First-principles data

* triclinic NaLaRu$_{2}$O$_{8}$ in No. 1: r²SCAN electron density of states mass 20 m_e, effective density of conduction states at 300 K 2.2e+21 per cm³, distance to the next conduction band of its spin 0.02 eV, hole mass 16 m_e, hole density of states mass 11 m_e, effective density of valence states at 300 K 9.7e+20 per cm³
* Ca2NiIr3Ge4 in P-4m2: r²SCAN bulk modulus 133 GPa
* Rb2KAlAs2 in Ibam: r²SCAN r2SCAN gap without the coupling 1.06 eV
* orthorhombic LaY$_{2}$Se$_{3}$ in No. 71: r2SCAN+rVV10 formation energy -2.11 eV per atom
* tetragonal CoNiRhPt in No. 119: r²SCAN interband ε2 (0.5 eV) 48, interband ε2 (0.75 eV) 33, interband ε2 (1 eV) 40, interband ε2 (1.25 eV) 40, interband ε2 (1.5 eV) 38, interband ε2 (2 eV) 30
* stibivanite (VSb$_{2}$O$_{5}$) in No. 15: HSE06 sizes of the largest moments within atomic spheres (V) 0.69 μB, sizes of the largest moments within atomic spheres (O) 0.10 μB
* orthorhombic Mo$_{3}$CoB$_{3}$ in No. 63: r²SCAN absorption of a small sphere in water (400 to 700 nm) 12 μm²/μm³, absorption of a small sphere in water (700 to 1350 nm) 3.6 μm²/μm³
* tetragonal Pd$_{2}$OCl$_{2}$ in No. 141: r²SCAN bulk modulus 55 GPa
* orthorhombic MgRu$_{2}$Al$_{10}$ in No. 63: r²SCAN permittivity at 633 nm (ε1) 11, permittivity at 633 nm (ε2) 28
* Tl$_{3}$AsS$_{4}$ fangite: r2SCAN+rVV10 bulk over shear modulus 3.50, longitudinal sound speed 2.24 km/s, transverse sound speed 1.02 km/s, mean sound speed 1.15 km/s, Debye temperature 114 K, minimum lattice thermal conductivity 0.26 W/(m K)
* monoclinic IrSiSe in No. 14: HSE06 calculated band gap 1.61 eV
* SrNiCuGa in R3m: r²SCAN unscreened plasma energy of free electrons 5.57 eV, least unscreened plasma energy over polarisations 2.70 eV, lowest plasmon 5.66 eV, plasmonic quality −ε1/ε2 at 633 nm 0.41, sunlight absorbed by an opaque piece 38 %, daylight through a 10 nm film 43 %
* rhombohedral Nb$_{2}$Ni$_{3}$Si in No. 166: r²SCAN (remark: metallic, and in good metals electrons carry most of the heat) bulk over shear modulus 1.82, longitudinal sound speed 6.81 km/s, transverse sound speed 3.84 km/s, mean sound speed 4.27 km/s, Debye temperature 542 K, minimum lattice thermal conductivity 1.5 W/(m K)
* hexagonal Hf$_{6}$RhGa$_{2}$ in No. 189: r²SCAN states at the Fermi level per eV per atom of its element (Hf 5d) 1.09, states at the Fermi level per eV per atom of its element (Rh 4d) 0.40, states at the Fermi level per eV per atom of its element (Ga 4s) 0.017, states at the Fermi level per eV per atom of its element (Ga 4p) 0.24
* Sc6As3TeS2 in C2/m: r²SCAN permittivity at 633 nm (ε1) 5.8, permittivity at 633 nm (ε2) 6.0
* rhombohedral Mg2MnWO6 in R3: r2SCAN+U Neel temperature 4.8 K, mean field temperature 6.8 K, Curie Weiss temperature -13 K, magnon bandwidth 1.0 meV, fastest magnon speed 0.74 km/s, slowest magnon speed 0.25 km/s
* cubic Ni$_{5}$PdTe$_{8}$ in No. 216: r²SCAN states at the Fermi level 0.53 per eV per atom
* monoclinic C$_{12}$H$_{12}$CdCl$_{2}$N$_{2}$ in No. 15: r2SCAN+rVV10 shifted to the HSE06 gap refractive index at long wavelengths 1.83, electronic permittivity 3.36, refractive index at 589 nm 1.90, birefringence at long wavelengths 0.427, birefringence at 589 nm 0.522, Abbe number 15
* orthorhombic Ac$_{3}$GeSe$_{2}$ in No. 71: r2SCAN+rVV10 interband ε2 (0.5 eV) 5.1, interband ε2 (0.75 eV) 1.5, interband ε2 (1 eV) 2.1, interband ε2 (1.25 eV) 4.6, interband ε2 (1.5 eV) 5.7, interband ε2 (2 eV) 5.4
* cubic Cd$_{3}$ZnO$_{4}$ in No. 215: r²SCAN electron effective mass 0.07 electron masses
* pyrochlore Lu$_{2}$Rh$_{2}$O$_{7}$: r²SCAN formation energy -2.29 eV per atom
* hexagonal Sc$_{3}$NiPd$_{2}$Al$_{3}$ in No. 189: r²SCAN nearest neighbours (Ni–Al) 2.46 Å, nearest neighbours (Pd–Al) 2.72 Å, nearest neighbours (Sc–Pd) 2.78 Å
* tetragonal WPd$_{8}$ in No. 139: r²SCAN formation energy -0.11 eV per atom
* hexagonal ZrRhIn in No. 189: r²SCAN states at the Fermi level per eV per atom of its element (Zr 4d) 0.82, states at the Fermi level per eV per atom of its element (Rh 4d) 0.54, states at the Fermi level per eV per atom of its element (In 5s) 0.021, states at the Fermi level per eV per atom of its element (In 5p) 0.57